First-principles data

Formula & Case & Theory & Magnetic moment [μB/atom] \\
\hline
MnNi$_4$Ge & film with its surfaces parallel to the (100) planes, about 11 Å thick, orientation given in the ordered crystal's axes, with palladium in place of the outermost nickel & HSE06 & 0.9 \\